Simulation summary

transition state for diffusion of Cl into the Al-terminated γ-TiAl(110) surface, indices of the four-atom cell, 1.5 Cl atoms/nm², between its most stable site on the surface and that up to 2.15 Å deep
functional: rev-vdW-DF2
remark: the saddle leads to a state with a displaced host atom
vibrational frequency of Cl in the fixed host (lower of two modes across the path): 184 cm⁻¹
vibrational frequency of Cl in the fixed host (higher of two modes across the path): 328 cm⁻¹